When a (100)-oriented Zn<sub>3</sub>Cd<sub>2</sub>S<sub>2</sub>Se<sub>3</sub> surface (Imm2) (8.0 Å slab) is calculated with HISS, the E<sub>vac</sub> − E<sub>CBM</sub> is 3.64 eV.

We ran sX-LDA on a (010)-oriented Al<sub>3</sub>Ir surface (Pnma) (11.5 Å slab) (remark: doubtful: it includes the strain energy of another functional's geometry) and found that its surface energy is 1.70 J m-2.

When NiPt<sub>3</sub> (Pmmm) is calculated with BEEF-vdW, the electronic density of states near the Fermi level (within about 0.4 eV) is 1.478 states/eV per atom, the spin polarization P close to the Fermi level is -24.24 % and the largest on-site spin moment is 0.697 μB.

When a 2D form of CrSiTe<sub>3</sub> (R-3) (2-layer) is calculated with DFT (LDA), the E<sub>vac</sub> − E<sub>VBM</sub> is 5.24 eV.

When Al substituting for Hg (site 2 of 2) in MgHg2Zn3Te6 (P3m1) (1 in 8) is calculated with DFT (r2SCAN) (remark: doubtful), the substitution energy is -0.01 eV.

We ran DFT (r2SCAN) on a (010)-oriented Co<sub>3</sub>FeGe surface (Cmcm) (14.1 Å slab) and found that its electronic density of states near the Fermi level (within about 0.2 eV) is 0.690 states/eV per atom, its spin polarization P close to the Fermi level is -40.51 % and its largest on-site spin moment is 3.014 μB.

We ran DFT-PBEsol on KRbCd2F6 (Fm-3m) (remark: doubtful) and found that its harmonic mean of the directional hole effective masses is 0.922 m0.

When a neutral P vacancy in Zr4PN2 (Cmcm) (28-atom cell) is calculated with BEEF-vdW, the electronic density of states near the Fermi level (within about 0.4 eV) is 0.494 states/eV per atom.

We ran BEEF-vdW on AlB2-type YB<sub>2</sub> and found that its electronic density of states near the Fermi level (within about 0.4 eV) is 0.326 states/eV per atom.

We ran DFT (r2SCAN) on a (11-20)-oriented In<sub>2</sub>Zn<sub>2</sub>O<sub>5</sub> surface (R3m) (6.9 Å slab) and found that its surface energy is 0.99 J m-2.

We ran DFT-PBEsol on Bi substituting for Hg in Cd3HgS3Se (R3m) (1 in 4) (remark: doubtful: two programs disagree under PBEsol) and found that its substitution energy is 0.95 eV.

When a (010)-oriented Zn<sub>3</sub>Hg<sub>2</sub>S<sub>4</sub>Se surface (Cm) (3.9 Å slab) is calculated with BEEF-vdW, the E<sub>vac</sub> − E<sub>CBM</sub> is 4.14 eV.

We ran DFT (r2SCAN) on a (001)-oriented GdP<sub>5</sub> surface (P2<sub>1</sub>/m) (15.5 Å slab) (remark: doubtful: the cells may differ in a second way, such as a distortion that only some of them made, so their differences needn't come from the stated change) and found that its surface energy is 1.11 J m-2.

When AgMgCa<sub>2</sub>Sr<sub>2</sub> (P-1) is calculated with DFT (r2SCAN), the atomic volume is 38.3 Å^3/atom.

We ran hybrid DFT (HSE06) on a (100)-oriented Co<sub>2</sub>CaSiP surface (I4mm) (3.8 Å slab) and found that its computed bandgap energy is 0.00 eV.

We ran DFT (r2SCAN) on Sn<sub>7</sub>Ru<sub>2</sub>La<sub>3</sub> (P2/m) and found that its a-axis lattice constant is 4.721 Å, its lattice parameter b is 4.714 Å and its lattice parameter c is 14.18 Å.